Calculations on the reaction Si-H* + Mg(EtCp)2 → Si-Mg(EtCp)* + EtCpH (ligand exchange on a hydrogen-ended surface) on dimerized silicon (100)-(2×1) with one Si–H bond per dimer atom (1.18 nm² surface cell) with rev-vdW-DF2//r2SCAN+rVV10 (remark: not checked against measurements) yield a ΔE‡ relative to the adsorbed reactants of 1.20 eV, a saddle-point energy relative to the reactant asymptote of 0.46 eV, a reverse barrier from the adsorbed products of 0.63 eV and an effective barrier with desorption included (largest climb from any state to a later one along the reaction path) of 1.20 eV.
With HSE06-D3(BJ)//r2SCAN+rVV10, we obtain for the reaction O-AlMe2* + MeOH → O-AlMe(OMe)* + CH4 (co-reactant's ligand exchange; following O-H* + AlMe3 → O-AlMe2* + CH4; the grafted Al is bonded to one O and one OH of the surface) on OH-terminated α-cristobalite SiO2(101) with 4.9 OH nm⁻² as single silanols (1.63 nm² surface cell) (remark: r2SCAN+rVV10 missed its lab check on barriers) a ΔE‡ relative to the adsorbed reactants of 0.92 eV, a saddle-point energy relative to the reactant asymptote of -0.06 eV and a reverse barrier from the adsorbed products of 1.20 eV.
Calculations on the etch step (*Ge)SiH2Cl + H2O(g) → *GeH + SiH2Cl(OH)(g) (H2O breaking the last Si-Ge back bond) on Ge(111), with one H on each top Ge atom (1.25 nm² cell) with RPBE//r2SCAN+rVV10 (remark: r2SCAN+rVV10 missed its lab check on barriers) yield a reaction barrier measured from the adsorbed initial state of 1.17 eV, a saddle-point energy relative to the separated-reactant asymptote of 1.20 eV, a reverse barrier from the adsorbed products of 1.68 eV and an effective barrier (largest energy rise from an earlier to a later state along the pathway, including desorption) of 1.20 eV.